Simulation summary

With HISS, we obtain for MoNi8V (space group P4/m, tetragonal) a bulk modulus of 250 GPa.

With GGA-PBEsol, we obtain for ISe12Ta3 (space group P4/mnc, tetragonal) a bulk modulus of 23 GPa.

Calculations on Ni4Pt5 (space group I4/mmm, tetragonal) with PET-OMat-S (machine-learned potential) yield a bulk modulus of 216 GPa.

Calculations on AlHf3Ru4 (space group Pmmm, orthorhombic) with HSE06 yield a bulk modulus of 216 GPa.

With MACE-MPA-0 (machine-learned potential), we obtain for Ag2GeHgS2Te2 (space group C2, monoclinic) a bulk modulus of 37 GPa.

Calculations on Sc4Pt2AuAg (space group R-3m) with GGA-PBEsol yield a bulk modulus of 127 GPa.

Calculations on BaCuZn2 (space group R-3m, rhombohedral) with GGA-PBEsol yield a bulk modulus of 48 GPa.

Calculations on FeHTi (space group Pmma, orthorhombic) with r²SCAN (remark: doubtful: the cells may be in different spin or electronic states, so their differences needn't come from the stated change) yield a bulk modulus of 198 GPa.

With GGA-PBEsol, we obtain for AsIRa2 (space group R-3m, rhombohedral) a bulk modulus of 25 GPa.

Calculations on TiPtCu2 (space group P21/m) with PET-OMat-S (machine-learned potential) yield a bulk modulus of 160 GPa.

With PET-OMat-S (machine-learned potential), we obtain for Ca3In4Ni4 (space group I-43m, cubic) a bulk modulus of 65 GPa.

Calculations on IrNiSn4 (space group P4/mmm, tetragonal) with MACE-MPA-0 (machine-learned potential) yield a bulk modulus of 89 GPa.